DFT results

According to r2SCAN+rVV10, Co(0001) in contact with Y2Si2O7(110) (thortveitite type) has a spacing of 2.17 Å.
According to r2SCAN+rVV10, Pb(111) on SiO2(001) (α-cristobalite structure) has a spacing of 1.46 Å.
According to r2SCAN+rVV10, Cu(111) in contact with Sr-terminated SrHfO3(010) (orthorhombic perovskite type) has a spacing of 2.55 Å.
At the r2SCAN+rVV10 level, Rh(111) in contact with Ga2O3(0001) (corundum structure) shows a spacing of 2.01 Å.
At the r2SCAN+rVV10 level, Re(0001) in contact with MgTiO3(10−14) (ilmenite type) shows a spacing of 1.46 Å.
At the r2SCAN+rVV10 level, Ir(111) in contact with CaTiO3(001) (orthorhombic perovskite type) shows a spacing of 2.05 Å.
At the r2SCAN+rVV10 level, TiN(001) in contact with BaO(110) (rock salt type) shows a spacing of 2.08 Å.
According to r2SCAN+rVV10, Ni(111) on BeO(11−20) (wurtzite structure) has a spacing of 2.08 Å.
At the r2SCAN+rVV10 level, Cu(111) on ZrO2(−111) (baddeleyite structure) shows a spacing of 1.72 Å.
According to r2SCAN+rVV10, Rh(001) in contact with CaF2(110) (fluorite type) has a spacing of 2.51 Å.
At the r2SCAN+rVV10 level, Au(001) in contact with Al2O3(11−20) (corundum structure) shows a spacing of 2.10 Å.
At the r2SCAN+rVV10 level, Rh(111) in contact with PbF2(111) (fluorite type) shows a spacing of 2.22 Å.